Calculated properties

crystal, space group, functional, result
cubic lithium iodide, -, the RPA on a second structure type (on r2SCAN's orbitals), ΔE_RPA (zinc blende − this structure) -12 meV atom⁻¹
NaCl-type lanthanum antimonide, -, the RPA on a second structure type (on r2SCAN's orbitals), ΔE_RPA (zinc blende − this structure) 654 meV atom⁻¹; abs(E_RPA − E_RPA(zinc blende)) 654 meV atom⁻¹
cubic AcSb, "Fm-3m, cubic", the RPA on a second structure type (on r2SCAN's orbitals), ΔE_RPA (zinc blende − this structure) 587 meV atom⁻¹; abs(E_RPA − E_RPA(zinc blende)) 587 meV atom⁻¹